We ran PBEsol on GaAl4N5 in R3m, #160 and found that its energy of formation is -1.27 eV per atom.
We ran SevenNet-0 (machine-learned potential) on ScZn2Ge in P4/mmm and found that its energy of formation is -0.45 eV per atom.